Simulation summary

CaRu2S5O (space group Cm) by DFT-PBEsol -> average distance d_avg from O to the 2 nearest atoms 2.020 Å, average distance d_avg from S to the 2 nearest atoms 2.278 Å
BaIrPtS4O2 (space group C2) by DFT-r2SCAN -> average distance d_avg from O to the 2 nearest atoms 2.017 Å, average distance d_avg from S to the 2 nearest atoms 2.336 Å
H4MnSOCl2 (space group No. 5) by r2SCAN+D3(BJ) -> average distance d_avg from O to the 2 nearest atoms 0.971 Å, average distance d_avg from S to the 2 nearest atoms 1.347 Å